orthorhombic LuReOs (Imma), NSP calculation
functional: r²SCAN
density: 17.30 g/cm^3
energy of cohesion: 7.02 eV atom⁻¹
N(EF): 0.729 per eV per atom